Simulation summary

compound  case  theory  remark  shift of the vacuum level by the adsorbate (relative to the adsorbate-free surface) [eV]
dried amorphous SiO2 surface with strained, exposed Si and a free OH density of 1.4 nm⁻²  reacted trisilylamine (split into H6NSi2 (on Si) and SiH3 (on O)), coverage 0.69 per nm²  r2SCAN on r2SCAN+rVV10 geometries  one small patch, and a learned potential made the glass; the surface is metastable, as it has a lower form; other products may be lower  -0.19